Simulation summary

α-cristobalite SiO2(101) with 4.9 single silanols per nm², reaction O-SiH2I* + H2O + H2O → O-SiH2(OH)* + HI + H2O (co-reactant's ligand exchange; following O-H* + SiH2I2 → O-SiH2I* + HI; the grafted Si is bonded to one O of the surface), 1.63 nm² cell / ωB97M-V//r2SCAN+rVV10 (remark: r2SCAN+rVV10 missed its lab check on barriers; a higher saddle may lie on the way) / barrier height with respect to an intermediate: 0.58 eV / transition state energy with respect to the isolated reactants: -0.51 eV / reverse reaction barrier measured from an intermediate: 0.80 eV / ΔE‡_overall, largest rise from any state to a subsequent one, desorption step included: 1.24 eV
Cl-covered Si(001)-2×1, strained by −1.5% in its plane, reaction H2(g) + Cl* → H* + HCl(g) (exchange with a surface group; the two bonds swap partners) at a surface Si atom, 2.29 nm² cell / ωB97M-V//r2SCAN+rVV10 (remark: not checked against measurements) / activation energy from the adsorbed state: 2.16 eV / transition state energy with respect to the isolated reactants: 2.12 eV / barrier for the back reaction of the adsorbed products: 1.55 eV